Crystal  Case  experiment  Method  Result
hexagonal niobium diboride  P = 2 GPa  -  PBEsol  volume per atom 9 Å³/atom
rock-salt magnesium oxide  ε$_{biax}$ = +2% in the (110) plane  unstrained MgO (periclase, Fm-3m): density 3.6 g/cm³ (298 K)  PBEsol  crystal density 3.475 g/cm^3; mean nearest-neighbour distance 2.118 Å; shortest bond length from Mg to its first coordination sphere 2.118 Å; maximum distance from Mg to its first-shell neighbors 2.147 Å; (110) out-of-plane strain -0.750 %